Task: estimate the HSE06 ΔSCF result for an O atom (bonded to 1 Al at 1.95 Å and 3 Hf at 2.15 to 2.25 Å; 4.5 Å from the defect's centre; 1.2 Å into the amorphous HfO2 from the interface) at interstitial H (charge -1; 3.5 Å into the amorphous HfO2 from the interface) in a stack of amorphous HfO2 on amorphous Al2O3 (remark: atoms' shifts narrowly missed their lab check; one small model of the interface; includes a wider rearrangement of the stack).
Answer: O 1s core-electron binding energy shift (ΔCEBE), zeroed at the interior average of the amorphous HfO₂ film without the defect 0.39 eV

Q: What does r²SCAN give for Sb at the bcc Mo Σ19 (116)[11̄0] symmetric tilt boundary (lowest-energy interstitial site, one solute atom per 0.61 nm²) (remark: this method missed its lab check)?
A: The solute segregation energy, referenced to a substitutional site in bulk Mo (negative values favour segregation) is -0.67 eV.

Task: estimate the r2SCAN+rVV10 result for a 4-atom Sb cluster on Ru(0001), with a quarter layer of O in hcp hollows (2×2) (lowest form found, unreacted with the surface) (remark: this method missed its lab check; the slab's magnetism may be an artefact).
Answer: energy per atom to break the cluster up completely into isolated adatoms on the surface -0.24 eV, E_(N−1) + E_1 − E_N (adsorbed clusters and isolated adatom) -0.80 eV and per-atom atomisation energy of the adsorbed cluster into gas-phase atoms, leaving the clean slab 3.89 eV

Task: estimate the rev-vdW-DF2 result for the band of the rock of SH2 bonded to Zn (mixed with the wag of SH2 bonded to Zn; 3 modes per cell) at the reacting site before the step S-H* + MoO2Cl2 → S-MoO2Cl* + HCl on zinc-blende ZnS(110), with one H2S for each top Zn, a third of them split into SH and H (1.2 nm² cell).
Answer: intensity-weighted band centre (harmonic) 595 cm^-1

Task: estimate the RPBE//rev-vdW-DF2 result for the reaction Ru(dmbd)(CO)3* → Ru(CO)3* + dmbd* on Al-terminated RuAl(100) precovered with 1.2 dmbd per nm² (1.61 nm² cell, dmbd: 2,3-dimethylbutadiene) (remark: the reactant is unbound in this method, so this means little).
Answer: activation barrier relative to the adsorbed reactant 0.62 eV

Task: estimate the optB86b-vdW on r2SCAN geometries result for Si impurity in Mo₂C [Pbcn] (chemical-potential range limited by precipitation of the pure elements or by vacancies forming spontaneously, without other compounds as competing phases) (remark: not checked against measurements).
Answer: equilibrium activation energy for diffusion by the interstitial mechanism, relative to its most stable site (Mo-rich limit) 3.08 eV and equilibrium activation energy for diffusion by the interstitial mechanism, relative to its most stable site (C-rich limit) 3.36 eV

Q: What does HSE06 give for Au on Al's site in wurtzite AlN [P63mc] (charge +1, spin 3/2, about C3v symmetry, nucleus: N with 4 Al at 1.87 to 1.90 Å, 4.8 Å from the atom with the most spin, mean of 6 alike)?
A: The principal component of A(¹⁴N) with the smallest absolute value is 0.22 MHz, the ¹⁴N A-tensor eigenvalue of intermediate magnitude is 0.23 MHz, the ¹⁴N HFC tensor principal value of greatest magnitude is 1.83 MHz and the part of the ¹⁴N hyperfine constant a_iso due to core-electron spin polarization is -0.48 MHz.

Task: estimate the RPBE on rescaled r2SCAN geometries result for an extra O atom in amorphous Mo36Si18N46 (in one cell, at the highest saddle of the easiest endless path, with nearby atoms Si 1.61, Mo 1.89, N 2.22 Å away, without zero-point energy) (remark: not checked against measurements; for H in metallic glasses such barriers are mostly above the measured ones; a learned potential made the glass).
Answer: activation energy for permeation per atom relative to triplet O₂ gas -0.25 eV and diffusion activation energy 2.43 eV

Q: What does r²SCAN give for an O atom (bonded to 3 In and 1 Ga; 3.98 Å from the defect) at an O vacancy with one H 6.8 Å away (charge +1; as H on metal; the missing O was bonded to 2 In, 1 Ga and 1 Zn; the metals nearest to the vacant site are Zn at 1.9 Å, In at 1.9 Å, Ga at 2.3 Å, In at 2.5 Å and In at 3.4 Å) in a-InGaZnO (In:Ga:Zn = 3:2:1) (remark: such values missed their lab check; a learned potential made the glass; includes a lasting rearrangement of the glass)?
A: The ¹⁷O C_Q is 2.10 MHz and the EFG tensor asymmetry is 0.09.

Q: What does CCSD(T)//ωB97X-D3(BJ) give for the gas-phase ion-pair formation e⁻ + MoCpF2 → MoCpF⁺ + F⁻ + e⁻ (remark: not checked against measurements; a ground state's spin is unsure)?
A: The thermochemical onset at 0 K is 8.10 eV.

Task: estimate the PBEsol on HSE06 geometries result for a defect pair of a Ca-for-Zr substitution and interstitial H in m-ZrO₂ (charge 0, spin 1/2, about C1 symmetry, nucleus: Zr with 7 O at 2.09 to 2.17 Å, 2.09 Å from the atom with the most spin) (remark: this charge is never the stable one; the isotropic part lacks core polarization).
Answer: axial hyperfine parameter b of ⁹¹Zr (defined by A∥ = a + 2b) -0.51 MHz

Task: estimate the ωB97M-V/SMD//B3LYP-D4 result for TS1 for Si–N bond cleavage in Si(NH₂)₃–NH₂ (silicon nitride cluster model) by HF₂⁻ in water (2 further explicit waters, etchant at 1 mol/L, associative path; at this point: Si-F forms).
Answer: WBI of the Si–N bond to the leaving group 0.84, IAO-derived charge of the silicon center 1.74 e, leaving-nitrogen IAO charge -1.04 e and WBI of the forming Si–F bond 0.17

Q: What does B3LYP-D4/C-PCM give for the third transition state in the aqueous cleavage of the Si-H bond of SiH3-H by OH⁻ with N(CH3)4⁺ (3 further explicit waters, etchant at 1 mol/L, its parts already together, associative path; at this point: H transfer)?
A: The d(Si–H) for the bond to the leaving group is 3.424 angstrom and the imaginary-mode frequency ν_i (magnitude) is 624 cm^-1.

Q: What does HSE06 give for a Ge-for-P substitution in zinc-blende GaP [F4̄3m] (μ_tot(q = 0) = 1 μB, μ_tot(q = -1) = 0 μB) (remark: from an extrapolated curve; such barriers missed their lab check, and real ones can be far lower)?
A: The classical barrier to electron trapping by the defect in charge state 0, from configuration-coordinate curves is 2.15 eV, the classical h⁺ capture barrier (CCD curve crossing, q_initial = -1) is 0.03 eV and the Marcus hole-capture barrier, q = -1 is 0.01 eV.

Q: What does harmonic transition-state theory on r2SCAN+rVV10//rev-vdW-DF2 give for the reaction CH3C(CH2)(CH3)N* → CH3C(CH2)CH3* + N* on Si-terminated Mo3Si(110) precovered with 14.8 N per nm² (1.35 nm² cell) (remark: the same calculation in rev-vdW-DF2 missed its lab check on clean surfaces' barriers; the surface itself rearranges; the layer rearranges into a lower form than its reference; the layer has a lower arrangement that the search missed; counts from the reactant's rearranged layer; the top may be too high, as its layer is in a higher form than the reactant's; may include a further rebuilding of the surface; no saddle, and the path may rise further)?
A: The base-10 logarithm of the forward reaction rate constant in s⁻¹ at 200 °C is -4.6, the base-10 logarithm of the forward reaction rate constant in s⁻¹ at 300 °C is -1.3, the base-10 logarithm of the forward reaction rate constant in s⁻¹ at 400 °C is 1.0 and the log10(k_rev/s⁻¹) at 300 °C, per site at unit coverages is 11.2.

Q: What does r²SCAN give for a Zn atom (bonded to 4 O; to 5 O without the defect; 2.28 Å from the defect) at an O vacancy (charge +2; the missing O was bonded to 1 In, 1 Ga and 2 Zn; nearest metals Zn at 2.1 Å, Zn at 2.3 Å, Ga at 2.3 Å, In at 2.6 Å and Ga at 2.9 Å) in amorphous In-Ga-Zn oxide (In:Ga:Zn = 1:1:4) (remark: not checked against measurements; a learned potential made the glass; without the cell's charged background, about 0.2 eV higher per unit of positive charge; with the core hole its sign may differ)?
A: The ΔE_B(Zn 1s, initial state) with respect to the pristine-film Zn average is 0.51 eV and the initial-state zinc 1s core-electron binding energy minus that of the same atom without the defect is 0.40 eV.

Task: estimate the PBE0-D3(BJ) on r2SCAN+rVV10 geometries result for the reaction Si-O + H2 → Si-H + H-O of one molecule with one Si-O bond in B-doped silica glass with B/Si = 4/15 (simulated as Si₃₀B₈O₇₂) (for one representative 1.63 Å Si–O bond, attacked Si coordinated by 4 O, leaving O by 2 Si, Si–O–Si angle 124°) (remark: the same calculation in r2SCAN+rVV10 missed its lab check on reaction energies; the glass is a bond-switching model).
Answer: energy of the product minus that of the free molecule plus the empty glass 1.26 eV

Task: estimate the PBEsol result for molybdenum cluster (n = 3) on a bare monoclinic-phase WO₃(001) substrate (adsorption only, no surface reaction) (remark: the same calculation in r2SCAN+rVV10 missed its lab check; may include a change of the surface itself; an atom lies within the surface; rests on an intact structure that is metastable against reacting with the surface).
Answer: energy difference between heaped or upright and flat-lying structures (former minus latter) -0.32 eV

Task: estimate the DD-PBE0 on HSE06 geometries result for Ag on Zn's site next to interstitial H in wurtzite ZnO [P63mc] (charge +1, spin 1/2, about Cs symmetry, nucleus: O with 4 Zn at 1.99 to 2.00 Å, 2.99 Å from the atom with the most spin) (remark: sensitive to the k-mesh).
Answer: a_iso(¹⁷O) -3.76 MHz, electron–nuclear dipolar coupling constant T for ¹⁷O (A∥ = A_iso + 2T) -1.74 MHz, quadrupolar coupling constant χ of oxygen-17 -0.64 MHz and net spin within the atom's Voronoi cell 0.010 electrons

Task: estimate the HSE06 result for O vacancy in the vicinity of the a-Al₂O₃/a-ZrO₂ interface (interface 1, depth 0.1 Å into a-Al₂O₃, CN(Al) = 2, CN(Zr) = 1) (remark: one site in one model; shallow levels aren't counted; includes a wider rearrangement of the stack; a lower structure may be missing).
Answer: q(E_F = E_VBM), a-ZrO₂ 2 e and thermodynamically stable charge state for E_F at the a-ZrO₂ CBM -1 e

Task: estimate the r²SCAN result for an O atom (bonded to 1 In and 2 Ga; 3.16 Å from the defect) at an O vacancy with one H 2.6 Å away (charge -1; as H on metal; the missing O was bonded to 3 In; the metals nearest to the vacant site are In at 1.6 Å, In at 2.2 Å, In at 2.5 Å, In at 2.8 Å and Ga at 3.0 Å) in amorphous InGaO_x (In/Ga = 3/1) (remark: such values missed their lab check; a learned potential made the glass; it may ionize in a larger cell; metals trap two of the electrons, and in HSE06 such forms are almost never as stable as charge +1).
Answer: ¹⁷O C_Q 6.03 MHz and EFG tensor asymmetry 0.53

Q: What does HSE06-D3//r2SCAN+rVV10 give for O2 adsorbed on GaAs(110), with one OH on each top Ga and one H on each top As (coverage 0.74 per nm², intact) (remark: not checked against measurements; the surface is metastable, as it has a lower form; a bond of the surface opens)?
A: The adsorbate binding energy E_b (more negative = stronger binding) is -0.21 eV.

Task: estimate the r2SCAN+rVV10//rev-vdW-DF2 result for N₂O(ads) → NO(ads) + N(ads) on Ir(111) at a CH₂CHCH₂ precoverage of 2.9 nm⁻² (lateral cell area: 1.03 nm²) (remark: not checked against measurements).
Answer: Δ_rE for separately adsorbed species -1.18 eV

Task: estimate the r²SCAN result for F on O's site in amorphous Ga-Zn oxide (Ga:Zn = 1:1) (at an O site originally bonded to Ga at 1.88 Å, Ga at 1.88 Å, Ga at 1.97 Å) (remark: a learned potential made the glass; not checked against measurements; one site in one model).
Answer: Fermi level, counted upwards from the conduction band minimum, at which the ion takes two electrons and parts into a neutral O vacancy and a distant ion (charge +1) 0.26 eV